| Compound | Symmetry | Case | Theory | Result |
|---|---|---|---|---|
| BeNi2Si2 | #164 | - | phonons alone in r2SCAN, at 300 K | mean free path of conduction electrons at 300 K with the r2SCAN meta-GGA 20.8 nm |
| GeTeO5(22-1) surface | #15 | - | DFT-r2SCAN | surface formation energy 1.1 J/m2 |
| CoThSb | #216 | temperature: 900, bands: hse06, carriers: holes, doping: 19 | strained cells' stresses (r2SCAN) | longitudinal modulus M passed to AMSET 185 GPa |
| LiTi3Pd2O | Fd-3m | - | DFT-r2SCAN | bulk modulus 152 GPa |
| Pt2Fe2O7 | #14 | - | r2SCAN+U | largest atom-resolved magnetic moment 3.85 Bohr magnetons; saturation magnetisation μ_0M_s 0.00 T; energy by which FM order is favored over the best competing order -111 meV per magnetic atom |
| SnLu2S5 | #44 | - | DFT-r2SCAN | density ρ 5.21 g cm⁻³; energy relative to the most stable decomposition products 32 meV per atom; E_coh 4.94 eV per atom |
| RbBa3Ca12Nb16O48 | Fm-3 | - | DFT-r2SCAN | density ρ 5.31 g cm⁻³; energy relative to the most stable decomposition products 55 meV per atom; E_coh 6.43 eV per atom; D(EF) 0.29 per eV per atom |
| Al3Ru2ReGe2 | #123 | - | DFT-r2SCAN | ΔEf -0.5 eV per atom |
| Al6Tl4Na4Si6O24BrF(111) surface | #195 | - | DFT-r2SCAN | surface formation energy 1.0 J/m2 |
| NbTaNa2O4 | #187 | temperature: 300 | DFT-r2SCAN | largest principal value of the r2SCAN BTE lattice thermal conductivity tensor at 300 K 44.78 W m⁻¹ K⁻¹; isotopically pure average lattice thermal conductivity at 300 K (r2SCAN, BTE) 31.18 W m⁻¹ K⁻¹; τ_4ph⁻¹/τ_tot⁻¹ for heat-carrying modes (r2SCAN-BTE, T = 300 K) 5.0 %; phonon MFP at 50% of cumulative κL at 300 K from the Boltzmann transport equation with r2SCAN 49.5 nm; r2SCAN phonon thermal conductivity in the a direction at 300 K from Boltzmann transport theory 44.78 W m⁻¹ K⁻¹; lattice thermal conductivity along the b axis at 300 K (BTE, r2SCAN) 44.78 W m⁻¹ K⁻¹ |
| Ag2CdSiS4 | I-42m | - | DFT-r2SCAN | bulk modulus 64 GPa |
| TiCu2Se3 | #59 | temperature: 600, bands: hse06, carriers: holes, doping: 19 | strained cells' stresses (r2SCAN+rVV10) | longitudinal modulus M passed to AMSET 53 GPa |
| HfY2N3 | #12 | - | DFT-r2SCAN | volume 13 Å³/atom |
| PdAu3Be4 | R3 | - | linear response in PBEsol | λe-ph 0.51 |
| SnHf3O8 | #71 | - | r2SCAN, without spin-orbit coupling, over all directions | electron band mass 0.57 mₑ |
| Ti2GaNi4Li5O12 | #5 | - | DFT-HSE06 | calculated bandgap energy 4.1 eV |